Crystal  Case  Method  Remark  Result
wurtzite AlN with Sc on 50% of the cation sites  stress-free, one quasi-random Al24Sc24N48 cell  r²SCAN  the same calculation in HSE06 missed its lab check  computed band gap (counting any defect levels) 3.04 eV
TiO₂ in the rutile structure  (111) film, 25% of the mismatch with IrO₂ accommodated elastically, space group C2/m  LDA  not checked against measurements  computed band gap 1.83 eV
Ti:HfO₂ in the antipolar Pbca phase, 6.25 cation% Ti  -1% biaxial strain relative to the polar phase's (001) plane, lowest-energy orientation for this phase, one Hf₃₀Ti₂O₆₄ SQS cell  LDA  not checked against measurements  computed band gap (counting any defect levels) 3.09 eV
rutile TiO2  (110) film clamped to the lattice of RuO2, space group Cmm2  DD-PBE0 on r2SCAN+rVV10 geometries  not checked against measurements  computed band gap 3.21 eV
perovskite BaTiO3 with 7 Sn for Ti in 8 formula units  one quasi-random cell, stress-free, space group Pm-3m  GGA-PBEsol  not checked against measurements; its symmetry isn't settled  computed band gap 1.60 eV
antipolar orthorhombic (Pbca) Hf0.5Zr0.5O2  clamped to the polar phase's (001) plane at -2% biaxial strain, in its own lowest orientation, one quasi-random Hf16Zr16O64 cell  HSE06 on r2SCAN+rVV10 geometries  not checked against measurements  computed band gap 5.61 eV
Mg-substituted ZnO in the rocksalt structure (Mg cation-site fraction 4.17%)  fully relaxed Zn₄₆Mg₂O₄₈ supercell, one special quasi-random structure  r²SCAN  the same calculation in HSE06 missed its lab check  computed band gap (counting any defect levels) 1.71 eV
polar Pca2₁ phase of Hf₀.₅Zr₀.₅O₂ with 6.25 cat.% Ce  (001) thin film, in-plane biaxial strain -3%, one Hf₁₅Zr₁₅Ce₂O₆₄ quasirandom supercell, homogeneous ferroelectric switching along the polar/spacer layer-exchange path  HSE06 on r2SCAN+rVV10 geometries  -  computed band gap (at the transition state) 4.24 eV
Ge:ZrO₂, monoclinic P21/c, with Ge on 6.25% of cation sites and uncompensated V_O on 3.12% of O sites  fully relaxed Zr₃₀Ge₂O₆₂ supercell, one special quasi-random structure  GGA-PBEsol  not checked against measurements  computed band gap (counting any defect levels) 2.17 eV
180° DW on (010) in o-HfO₂ (Pca21)  no reversal of the tetragonal pattern, no shift of the polar layers, a strained 0% and b strained +3% in the plane normal to the polar axis  HSE06 on r2SCAN+rVV10 geometries  not checked against measurements  computed band gap (of a single domain, on the supercell's k-mesh) 6.04 eV; computed band gap (with the walls, on the supercell's k-mesh) 5.87 eV; valence band edge relative to a single domain's 0.18 eV; conduction band edge relative to a single domain's 0.00 eV
Mn-substituted m-phase ZrO₂ (P21/c) with a Mn cation fraction of 9.38% and a compensating O-vacancy fraction of 4.69%  fully relaxed Zr₂₉Mn₃O₆₁ supercell, one special quasi-random structure  GGA-PBEsol  not checked against measurements  computed band gap (counting any defect levels) 0.99 eV
monoclinic P21/c phase of HfO₂ with 6.25 cat.% La, a compensating O-vacancy site fraction of 1.56% and an uncompensated one of 1.56%  fully relaxed Hf₃₀La₂O₆₂ supercell, one special quasi-random structure  r²SCAN  not checked against measurements  computed band gap (counting any defect levels) 0.75 eV
orthorhombic Pca2_1 HfO₂ with La and Gd on 3.12% and 3.12% of the cation sites and compensating V_O on 1.56% of the O sites  fully relaxed Hf₃₀LaGdO₆₃ supercell, one special quasi-random structure  HSE06  not checked against measurements; 4f levels left out  computed band gap (counting any defect levels) 5.06 eV
wurtzite ZnO with 25% Na and 25% Ga on the cation sublattice  no applied stress, one quasirandom Zn₂₄Na₁₂Ga₁₂O₄₈ supercell, single-domain homogeneous reversal by way of the h-BN-type structure  HSE06 on r2SCAN+rVV10 geometries  -  computed band gap (at the transition state) 1.93 eV
polar Pca2₁ phase of Hf₀.₅Zr₀.₅O₂ with 6.25 cat.% Si  -1% biaxial strain relative to the polar phase's (001) plane, lowest-energy orientation for this phase, one Hf₁₅Zr₁₅Si₂O₆₄ SQS cell  LDA  not checked against measurements  computed band gap (counting any defect levels) 4.04 eV
wurtzite Al0.75Sc0.25N with Y on 16.7% of the cation sites  (0001) film at +1% biaxial strain, one quasi-random Al28Sc12Y8N48 cell, lowest unconstrained path found for polarization reversal in 48 formula units  HSE06 on r2SCAN+rVV10 geometries  -  computed band gap (at the transition state) 3.75 eV
monoclinic (P21/c) HfO2 with Al on 6.25% of the cation sites, Ce on 3.12% of the cation sites and compensating vacancies on 1.56% of the O sites  stress-free, one quasi-random Hf29Al2CeO63 cell  HSE06  not checked against measurements  computed band gap (counting any defect levels) 4.10 eV
In-doped wurtzite AlN with In on 8.33% of cation sites  (0001) film, equibiaxial strain -1%, one SQS realization, cell contents Al₄₄In₄N₄₈  HSE06 on r2SCAN+rVV10 geometries  this method missed its lab check  computed band gap (counting any defect levels) 4.94 eV
CaTiO₃ in its perovskite form  (001) film at +3% biaxial strain, space group Pmn21  DD-PBE0 on r2SCAN+rVV10 geometries  not checked against measurements  computed band gap 4.42 eV
bilayer of WSSe (S-W-Se from the bottom) in AbA CbC stacking  stacking written from the bottom layer up, anion sites capitalized  rev-vdW-DF2  not checked against measurements  computed band gap 1.08 eV
tetragonal (P42/nmc) phase of ZrO₂ doped with Mg on 3.12% of cation sites, with 1.56% of the O sites vacant for charge compensation  +2% biaxial strain relative to the polar phase's (111) plane, lowest-energy orientation for this phase, one Zr₃₁MgO₆₃ SQS cell  r²SCAN  not checked against measurements; the tetragonal cell is distorted, and is tetragonal only on average  computed band gap (counting any defect levels) 4.41 eV
h-BN-like AlN with 16.7% Lu substitution on the cation sublattice, layers constrained to be planar  epitaxially strained to the (0001) plane of the wurtzite phase at -2% biaxial strain, single Al₄₀Lu₈N₄₈ SQS  HSE06 on r2SCAN+rVV10 geometries  this method missed its lab check  computed band gap (counting any defect levels) 3.56 eV
the 180° domain wall on (110) in tetragonal BaTiO3  at -3% biaxial strain across the polar axis  r2SCAN+rVV10  not checked against measurements  computed band gap (of a single domain, on the supercell's k-mesh) 2.36 eV; computed band gap (with the walls, on the supercell's k-mesh) 2.34 eV; valence band edge relative to a single domain's 0.01 eV; conduction band edge relative to a single domain's -0.01 eV
parallel bilayer of CdI2-type PbCl2 on InSe in AbbA CaB stacking  stacking sequence read from the bottom up, capital letters denote anions, lattice-matched by strain  rev-vdW-DF2  not checked against measurements  computed band gap 1.21 eV